Q: What does transition-state theory on rev-vdW-DF2 with r2SCAN+rVV10's prefactor give for a single Ag adatom on monolayer 1T-PtS2 (remark: the same calculation in r2SCAN+rVV10 missed its lab check on barriers; only a scale, as the barrier is under 3 kT)?
A: The surface-diffusion hop rate per path, lowest-barrier direction, 400 °C is 7.8e+10 s⁻¹.

Q: What does r2SCAN+rVV10 give for Ti-doped rock-salt MgO with 2 Mg vacancies (2 Ti for Mg in 16 formula units) (lowest-energy configuration in the search, zero-stress geometry, symmetry C2/m) (remark: not checked against measurements)?
A: The mean Mg–X distance (X = bonded atom) is 2.082 angstrom, the shortest Mg bond length is 1.964 angstrom, the ECoN(Mg) is 5.7, the maximum deviation of magnesium from its ideal crystallographic position is 0.14 angstrom, the mean Ti–X distance (X = bonded atom) is 1.962 angstrom and the shortest Ti bond length is 1.831 angstrom.